HSEsol predicts that monoclinic In4Ga4As6SbP (space group Pm, no. 6) (remark: doubtful: it includes the strain energy of another functional's geometry) has an alloy formation enthalpy from the R3m parent compounds In2Ga2As3Sb and In2Ga2As3P of 7.664 meV per atom.